DFT results

* triclinic Ag10BaZn2 [P-1], neutral missing Zn atom, supercell of 26 atoms: optB86b-vdW density of states within about 0.4 eV of the Fermi energy 0.331 states/eV per atom
* Sr4YSe5 [I4/m]: PBEsol density of states within about 0.4 eV of the Fermi energy 0.253 states/eV per atom
* Mo4ReS8Se2 [Cm]: rVV10 lowest ω_opt(Γ) (< 0 if imaginary) 58.72 cm-1
* monoclinic BaO7Rh4S [Cm], middle dopant–dopant configuration: HSE06 calculated maximum bandgap in the neighbourhood of the Fermi energy 1.842 eV, calculated highest occupied to lowest unoccupied eigenvalue gap 0.202 eV
* (10-10) rhombohedral CuK5Sb2 surface [R-3m], 8.5 Å slab: PBEsol avg. NN distance rNN 3.005 Å, separation of the film's two opposite outermost atomic planes 9.215 Å, shortest nearest-neighbor distance 2.391 Å
* orthorhombic Al3Ir [Pnma], Si incorporated on the Al sublattice (site 1 of 2), on 1 of 24 sublattice sites: PBEsol length of lattice vector a 7.027 Å, unit cell dimension b 7.633 Å, cell length c 4.704 Å, mean dopant–neighbour distance over the 3 closest atoms 2.504 Å, per-atom volume change ΔV/V0 -0.254 %
* cubic AsRhTe [P213]: PBEsol atomic volume 19.4 A^3/atom
* PtGeSb [P21/c]: HSE06 (remark: doubtful: it includes the strain energy of another functional's geometry) formation energy -0.56 eV per atom
* cubic GaH6K2Na [Fm-3m]: BLYP (remark: doubtful: it includes the strain energy of another functional's geometry) formation energy -0.22 eV per atom
* monoclinic CuGa3Ti3 [C2/m]: PET-OMat-S (machine-learned potential) bulk modulus B 116 GPa
* (1 1 0) tetragonal Pt3Rh surface [P4/mmm], 7.8 Å slab: LDA (remark: doubtful) density of states within about 0.2 eV of the Fermi energy 1.847 states/eV per atom
* monoclinic AgGaO8SSe [Cm]: PBEsol (remark: doubtful) direction-averaged hole mass mh (harmonic mean) 3.304 m0